First-principles data

We ran DFT-r2SCAN on Ba2Cu2O5 (space group Pna21) (remark: without LO-TO splitting) and found that its top zone-centre optical mode is 674 cm^-1.